Computed values

crystal	space group	system	method	remark	result
thermal ALD of CuAl on Al/Cu-terminated η2-CuAl(001) (axes b < c < a) from Cu(P(CH3)3)Cp, then Al(N(CH3)2)3, then H2	-	doses: 10 Pa for 2 s then 100 Pa for 10 s then 100 Pa for 10 s, with 5 s purges	a mean-field microkinetic model on r2SCAN+rVV10//rev-vdW-DF2 (worse than guessing on published processes)	this model missed its lab check; the precursor already loosens a ligand as it lands; the model has no sink for the precursor's carbon, so any that stays limits growth; growth, off the film's composition, with solid C favoured; the amount may depend on the film's assumed reach; the co-reactant alone keeps depositing its own metal	net Al loading per cycle at T = 200 °C 1.9 atoms/nm²; net Cu loading per cycle at T = 200 °C 4.5 atoms/nm²
pristine (10-10) surface of wurtzite ZnO	-	ordered monolayer of the amine C12H27N (R-NH2 → RNH2*, R = dodecyl), packing density 3.98 molecules/nm², 2 per supercell	rev-vdW-DF2	this kind of calculation missed its lab check; such changes were mostly too negative	work function change upon coating (vacuum level shift, no band bending) -2.46 eV
α-cristobalite SiO2(101) with 4.9 single silanols per nm²	-	O atom (in C5HCuF6O2; bonded to C and Cu; one of 2 alike) of the adsorbed product of the step O-H* + Cu(hfac)2 → O-Cu(hfac)* + Hhfac, coverage 0.61 per nm²	r2SCAN on r2SCAN+rVV10 geometries	the product may have lower forms	atoms-in-molecules (AIM) charge on O in the ground state -1.12 e; net Bader charge of the core-ionized oxygen atom, core-hole charge included -0.69 e; core-hole-induced increase in the adsorbate's Bader electron count (overestimates CT) 0.29
hydrogenated amorphous silicon carbide (SiC:H) with 42% H (modelled as Si40C44H60)	-	reaction Si-Si + HBr → Si-Br + H-Si of one molecule with one Si-Si bond, at one 2.31 Å bond picked as typical, with the attacked Si bonded to 1 H, 2 C and 1 Si, and the leaving Si to 2 C and 2 Si at angles of 103°, 113° and 114° to the bond, with the molecule beside it, before it reacts	r2SCAN+rVV10	the glass is a bond-switching model	Bader charge on the attacked Si atom 1.89 e; Bader charge on the leaving Si atom 1.69 e; q_Bader(Br of the molecule) -0.21 e; net atomic charge of the transferred H from Bader analysis 0.18 e
non-crystalline In-Ga oxide of metal composition In:Ga = 2:1	-	In atom (neighbours O at 2.24, 2.24, 2.26, 2.28, 2.31 and 2.36 Å; H at 1.91 Å; nearest metal Ga at 3.33 Å; 1.91 Å from the defect) at an O vacancy holding one H (charge +1; as H on metal; the missing O was bonded to 4 In; nearest metals In at 2.0 Å, In at 2.3 Å, In at 2.4 Å, In at 2.5 Å and In at 3.3 Å)	DFT-r2SCAN	such values missed their lab check, which had only other elements; a learned potential made the glass; includes a lasting rearrangement of the glass; the sign means little, as η is near 1	quadrupole coupling constant C_Q of ¹¹⁵In -123 MHz; quadrupole asymmetry parameter η 0.91
freestanding (100)-oriented Hf0.5Zr0.5O2 thin film 6 cation layers thick, cut from the ferroelectric orthorhombic Pca2_1 phase	-	polar axis along c, alternating Hf and Zr planes, 4 H2O adsorbed per 26 Å² surface cell on each side	LDA on r2SCAN+rVV10 geometries	the same calculation in r2SCAN+rVV10 missed its lab check; the bare film is only metastable	mean H2O uptake energy per molecule, relative to the adsorbate-free film (negative if downhill) -1.427 eV
amorphous HfO2 with 6.7 OH per nm²	-	Cl atom (bonded to Nb; Cl-Nb 2.31 Å) of intact adsorbed NbCl5, coverage 0.84 per nm²	PBEsol ΔSCF on r2SCAN+rVV10 geometries	its lab check passed, but had no case like this; one small patch, and a learned potential made the glass; a bond of the surface opens	Cl 2p3/2 binding energy (referenced to the vacuum level of the adsorbate-free surface, calibrated to one measured line) 203.56 eV
interstitial Rh in amorphous Ta2O5	-	charge +1, Fermi level at the gap centre, ⟨lowest-energy site⟩ averaged over the simulation cells	r2SCAN+rVV10 on r2SCAN geometries	not checked against measurements; a learned potential made the glass	incorporation energy with respect to bulk Rh 1.28 eV; solution energy with a gas-phase Rh atom as reference -4.51 eV
F on O's site in amorphous In-Ga oxide (In:Ga = 3:1)	-	at an O site originally bonded to Ga at 1.95 Å, In at 2.14 Å, In at 2.26 Å, In at 2.45 Å, Fermi level at the conduction band minimum, against ½F2 and ½O2	DFT-HSE06	a learned potential made the glass; not checked against measurements; one site in one model; includes a lasting rearrangement of the glass	formation energy in charge state +1 -1.27 eV
Ge4SSe3	P-1	Be substituting for Ge, ordered alloy, 2i site, 1 S + 2 Se nearest neighbours at a mean 2.53 Å, under the growth conditions most favourable to the defect, Δμ_Be = -1.87 eV, Δμ_Ge = 0 eV	r2SCAN+rVV10 with HSE06 band edges	a lower state may be missing; not checked against measurements	E_form at the VBM (q = 0) 1.21 eV; E_form at the VBM (q = -2) 4.15 eV; formation energy for E_F in the middle of the band gap 1.21 eV
cubic yttrium oxide	-	complex of an O interstitial and an O interstitial, charge +1, spin 1/2, about C1 symmetry, nucleus: O with 1 O at 1.46 Å and 3 Y at 2.23 to 2.43 Å, part of the defect, 2.72 Å from the atom with the most spin	DFT-HSE06	-	¹⁷O principal hyperfine coupling constant (smallest in magnitude) 0.74 MHz; oxygen-17 hyperfine interaction tensor eigenvalue with the middle absolute value 2.36 MHz; principal component of A(¹⁷O) with the largest absolute value 3.82 MHz; core-polarization contribution to the ¹⁷O isotropic hyperfine coupling constant 0.52 MHz
Ti2AlN	P63/mmc	Cr migration by the vacancy mechanism, on Al's site, paired with a vacancy of Al	optB86b-vdW on r2SCAN geometries	not checked against measurements; activation energies built on it missed their lab check	E_m in the (001) plane 0.81 eV; highest transition-state energy among the impurity hops, referenced to the ground-state impurity–vacancy complex 0.71 eV
substitutional Re on the Ta site in amorphous Ir45Ta55	-	site average	RPBE on r2SCAN geometries	not checked against measurements; a learned potential made the glass; only 2 sites gave a value; sites were chosen for an easy hop of the host's atom	binding energy with an adjacent tantalum vacancy, positive when binding is favorable -0.81 eV; E_m (hop into adjacent Ta vacancy) 0.98 eV
As vacancy near the interface of pseudomorphic Al0.25Ga0.75As on GaAs(001)	-	Al0.25Ga0.75As side of interface 1, d = 5.0 Å, NN = 1 Al + 3 Ga	DFT-r2SCAN	one site in one model; includes a wider rearrangement of the stack; the same calculation in HSE06 missed its lab check	ε(+1/-1) − E_VBM, GaAs 0.44 eV
diamond cubic silicon	-	complex of Ge on a lattice site and Te on a lattice site, charge +1, spin 1/2, about C3v symmetry, nucleus: Si with 4 Si at 2.35 to 2.36 Å, 10.06 Å from the atom with the most spin, mean of 3 alike	DD-PBE0 on HSE06 geometries	probably depends on the cell's size; sensitive to the k-mesh; the isotropic part lacks core polarization	²⁹Si isotropic hyperfine coupling constant -16.3 MHz; ²⁹Si dipolar hyperfine coupling T (A∥ = a_iso + 2T) -0.27 MHz
SiIOCH(CH3)2* on Si/Ti-terminated Ti5Si3(0001)	-	-	r2SCAN+rVV10//rev-vdW-DF2	the same calculation in rev-vdW-DF2 missed its lab check; run without spin, with rev-vdW-DF2's change with spin added; the program warned about an electronic state	formation energy referenced to gas-phase CH4, H2O, SiH4, HI and H2 -1.81 eV